Calculated properties

Task: estimate the r2SCAN+D4 result for GaHfSe3 (R-3).
Answer: ΔHf -1.08 eV atom⁻¹

Q: What does r2SCAN+rVV10 give for K2Na4(O2)3 (Pbca)?
A: The ΔHf is -1.22 eV atom⁻¹.

Task: estimate the DFT (r2SCAN) result for Th5InAs4 (Cmcm).
Answer: ΔHf -1.33 eV atom⁻¹

Task: estimate the DFT (r2SCAN) result for LiCdZn7GaSe2S8 (P2_1).
Answer: ΔHf -0.96 eV atom⁻¹

Q: What does DFT (PBEsol) give for V16Cd8C11 (R-3m)?
A: The ΔHf is -0.44 eV atom⁻¹.

Task: estimate the DFT (PBEsol) result for ZnGeO3 (C2/m).
Answer: ΔHf -1.59 eV atom⁻¹

Task: estimate the DFT (r2SCAN) result for NaBeN (I4_1/acd).
Answer: ΔHf -0.75 eV atom⁻¹

Q: What does DFT (r2SCAN) give for Y6Nb21C26 (Fm-3m)?
A: The ΔHf is -0.58 eV atom⁻¹.

Task: estimate the r2SCAN+rVV10 result for PdAuAl (P-62m).
Answer: ΔHf -0.62 eV atom⁻¹

Task: estimate the DFT (r2SCAN) result for LiLuHf4Zr15O39 (P1).
Answer: ΔHf -3.65 eV atom⁻¹

Task: estimate the DFT (r2SCAN) result for B4As3P (Pmc21).
Answer: ΔHf -0.19 eV atom⁻¹

Q: What does revTPSS give for Ni5ZnIn2N2 (I4/mmm)?
A: The ΔHf is 0.06 eV atom⁻¹.

Task: estimate the r2SCAN+rVV10 result for MgAl2Te4 (Aem2).
Answer: ΔHf -0.68 eV atom⁻¹

In the lab, ZrO2 (phase not stated) shows a formation enthalpy of -1100.6 kJ/mol (298 K).
Task: estimate the DFT (PBEsol) result for anatase-type ZrO2.
Answer: ΔHf -3.47 eV atom⁻¹

Task: estimate the DFT (r2SCAN) result for KC2PO4N4H6 (Fdd2).
Answer: ΔHf -0.96 eV atom⁻¹

Q: What does DFT (r2SCAN) give for Zr9Be8PbSi8Bi (P3m1)?
A: The ΔHf is -0.70 eV atom⁻¹.

Task: estimate the r2SCAN+rVV10 result for CuAsF6 (R-3).
Answer: ΔHf -2.04 eV atom⁻¹

Q: What does r2SCAN+rVV10 give for Bi3NbMoO8Cl4 (P2_1/m)?
A: The ΔHf is -1.87 eV atom⁻¹.

Task: estimate the DFT (r2SCAN) result for LaCo3 (Pnma).
Answer: ΔHf 0.11 eV atom⁻¹

Task: estimate the r2SCAN+rVV10 result for AgHgCdInSe4 (I-4).
Answer: ΔHf -0.49 eV atom⁻¹

Task: estimate the DFT (r2SCAN) result for Hf3Nb2Sb3 (P4/mmm).
Answer: ΔHf -0.45 eV atom⁻¹

Q: What does r2SCAN+U give for MnAs2O6 (P-31m)?
A: The ΔHf is -1.64 eV atom⁻¹.

Q: What does hybrid DFT (HSE06) give for CuAlI4 (P-42c)?
A: The ΔHf is -0.68 eV atom⁻¹.

Q: What does DFT (r2SCAN) give for Mn5Al2B2 (Cmce)?
A: The ΔHf is -0.25 eV atom⁻¹.